| Crystal | Symmetry | Case | Functional | Remark | Result |
|---|---|---|---|---|---|
| Cs5AgSeS2 | Cm | - | DFT (PBEsol) | - | hole mass (harmonic mean over directions) 2.495 m_e |
| rhombohedral chromium trichloride | R-3 | sheet, 2-layer | DFT (r2SCAN) | - | hole mass (harmonic mean over directions) 2.592 m_e; largest spin moment on one atom 2.956 μB |
| Sc2Ge2S5 | P-3m1 | - | DFT (LDA) | - | hole mass (harmonic mean over directions) 0.603 m_e |
| Y2Sc3InN6 | Cm | - | DFT (LDA) | - | hole mass (harmonic mean over directions) 0.521 m_e |
| Sb6STe8 | C2/m | sheet, 2-layer | DFT (LDA) | doubtful | hole mass (harmonic mean over directions) 0.293 m_e |
| CdInAlO4 | Imma | - | revPBE+D3(BJ) | doubtful | hole mass (harmonic mean over directions) 1.419 m_e |
| Al6P4SbAs | Cm | - | DFT (PBEsol) | doubtful | hole mass (harmonic mean over directions) 0.460 m_e |
| SnPtS2Se2 | P2/m | sheet, 2-layer | r2SCAN+D3(BJ) | doubtful | hole mass (harmonic mean over directions) 0.879 m_e |
| Al6As2PSb3 | P31m | - | DFT (PBEsol) | doubtful: the gap is so narrow that the bands may be inverted | hole mass (harmonic mean over directions) 0.241 m_e |
| GaAl4P3As2 | R3m | - | WC | - | hole mass (harmonic mean over directions) 0.263 m_e |
| Na3YIn2S6 | C2/m | - | DFT (PBEsol) | doubtful | hole mass (harmonic mean over directions) 1.461 m_e |
| Li2PtH4 | I4/mmm | - | DFT (PBEsol) | doubtful | hole mass (harmonic mean over directions) 1.170 m_e |
| ordered InSe0.75S0.25 | C2/m | - | PBE+D3(BJ) | - | hole mass (harmonic mean over directions) 0.156 m_e |
| ordered W0.5Mo0.5O3 | Pm | - | optB86b-vdW | doubtful | hole mass (harmonic mean over directions) 1.771 m_e |
| ordered Ba0.5Sr0.5TiO3 | I4mm | - | DFT (r2SCAN) | doubtful | hole mass (harmonic mean over directions) 1.230 m_e |
| α-PtO2 | P-3m1 | sheet, 1 layer | DFT (LDA) | - | hole mass (harmonic mean over directions) 3.410 m_e |